{"compound": "AcHO2", "space_group": "P2_1", "system": "(100) facet, 8.5 Å slab", "method": "r²SCAN", "electron affinity χ [eV]": 1.1}
{"compound": "FSeY", "space_group": "P6_3/mmc", "system": "(11-20) facet, 7.9 Å slab", "method": "HSE06", "electron affinity χ [eV]": 3.1}
{"compound": "S6TiZr2", "system": "neutral sulfur vacancy defect (next to 1 Ti and 2 Zr) in a sheet, cell size N_atoms = 27", "method": "HISS", "remark": "doubtful", "electron affinity χ [eV]": 5.1}
{"compound": "Bi2CaO4", "space_group": "C2/m", "system": "(001) facet, 18.3 Å slab", "method": "WC", "electron affinity χ [eV]": 3.5}
{"compound": "CdHg2Se5Zn2", "space_group": "Imm2", "system": "(010) facet, 8.3 Å slab", "method": "r²SCAN", "electron affinity χ [eV]": 4.4}
{"compound": "CrO5P", "system": "2D sheet", "method": "r2SCAN+rVV10", "electron affinity χ [eV]": 5.6}
{"compound": "La2OSe2", "space_group": "Cmc2_1", "system": "(110) facet, 12.0 Å slab", "method": "HISS", "electron affinity χ [eV]": 3.2}
{"compound": "YCuO3", "space_group": "Pnma", "system": "(100) surface, 9.3 Å film", "method": "HSE12", "electron affinity χ [eV]": 4.9}
{"compound": "NaSnBr3", "system": "sheet", "method": "PBEsol", "electron affinity χ [eV]": 4.0}
{"compound": "HgMgS2", "space_group": "R-3m", "system": "(11-20) facet, 7.9 Å slab", "method": "r2SCAN+D3(BJ)", "electron affinity χ [eV]": 3.8}
{"compound": "MgTe", "space_group": "P4_2/mnm", "system": "(100) facet, 11.6 Å slab", "method": "TASK", "electron affinity χ [eV]": 2.2}
{"compound": "SSn", "space_group": "P4/nmm", "system": "(001) facet, 17.2 Å slab", "experiment": "SSn (Pnma): electron affinity 3.65 eV (single crystal, 300 K, XPS and IPES)", "method": "MVS", "electron affinity χ [eV]": 3.6}
{"compound": "BaCoO2", "space_group": "P3_121", "system": "(10-10) facet, 6.6 Å slab", "method": "PBEsol+U+SOC", "electron affinity χ [eV]": 2.0}
{"compound": "Hg2S3TeZn2", "space_group": "P3m1", "system": "(11-20) facet, 10.1 Å slab", "method": "HISS", "electron affinity χ [eV]": 4.0}
{"compound": "PbS5Sn4", "space_group": "I4", "system": "(100) facet, 9.1 Å slab", "method": "PBEsol", "electron affinity χ [eV]": 3.7}
{"compound": "HBiSe2O6", "space_group": "Cmc21", "system": "sheet, 1 layer", "method": "HSE12", "remark": "doubtful", "electron affinity χ [eV]": 2.3}
{"compound": "BaClNSr", "space_group": "R3m", "system": "(11-20) facet, 15.7 Å slab", "method": "optB86b-vdW", "electron affinity χ [eV]": 1.9}
{"compound": "LaO2TeY", "space_group": "I4mm", "system": "(100) facet, 4.0 Å slab", "method": "PBEsol", "electron affinity χ [eV]": 1.9}
{"compound": "Cs2MoOCl5", "space_group": "I4mm", "system": "(100) surface, 7.2 Å film", "method": "LDA", "electron affinity χ [eV]": 4.6}
{"compound": "MgCdTe2", "space_group": "Pmc21", "system": "(110) surface, 4.0 Å film", "method": "HSE06", "electron affinity χ [eV]": 3.0}
{"compound": "hexagonal H3LaO3", "space_group": "P6_3/m", "system": "(0001) facet, 9.5 Å slab", "method": "HSE06", "electron affinity χ [eV]": 1.0}
{"compound": "α-N2SZr2", "system": "(11-20) facet, 3.6 Å slab", "method": "LDA", "electron affinity χ [eV]": 4.3}
{"compound": "ZnGeO3", "space_group": "Pnma", "system": "(001) surface, 7.5 Å film", "method": "HSEsol", "electron affinity χ [eV]": 5.0}
{"compound": "O4Sn3Zn", "space_group": "Amm2", "system": "2D sheet, 2 ML", "method": "LDA", "remark": "doubtful", "electron affinity χ [eV]": 3.3}